At the DD-r²SCANH level, CuInSiSe<sub>4</sub> in I-4 shows a theoretical band gap of 2.27 eV.
At the WC level, cooperite (PtS) (remark: without LO-TO splitting) shows a highest zone-center phonon of 472 cm-1.
According to HSE06, BaSrBiVO<sub>6</sub> in R3 has a formation energy of -2.32 eV/atom.
At the LDA level, HfZrSe<sub>2</sub>Te<sub>2</sub> in P2/m shows a volume of 25.6 Å³/atom.
According to HSE06, KTlCu4Nb2S8 in Pm has a volume of 24.7 Å³/atom.
According to r²SCAN+SOC, Au<sub>2</sub>CdSiS<sub>4</sub> in Pmn2<sub>1</sub> (remark: doubtful: it includes the strain energy of another functional's geometry) has a formation energy of -0.44 eV/atom.
According to GGA-PBEsol, NaRa2O6Br in Fm-3m (-0.5% biaxial strain in the (001) plane) has a lowest optical phonon at the zone centre (negative if imaginary) of 91.22 cm⁻¹.
According to GGA-PBEsol, Ta<sub>6</sub>O in C2/m (under biaxial strain of +2.4% in the (001) plane, other dimensions fixed) (remark: without LO-TO splitting) has a highest zone-center phonon of 607 cm-1.
At the LDA level, CaMg<sub>2</sub>Sb<sub>2</sub> in P-3m1 (at 6 GPa) shows a lowest optical phonon at the zone centre (negative if imaginary) of 91.19 cm⁻¹.
According to LDA, Na<sub>2</sub>YSbTe<sub>4</sub> in P2/m has a volume of 29.6 Å³/atom.
At the rev-vdW-DF2 level, Bi2S2BrI in Pmm2 shows a hole mass (harmonic mean over directions) of 0.562 m_e.
At the r²SCAN level, BiO<sub>2</sub> in C2/c (uniaxial strain ∥ [100]: -1.6%) (remark: without LO-TO splitting) shows a highest zone-center phonon of 671 cm-1.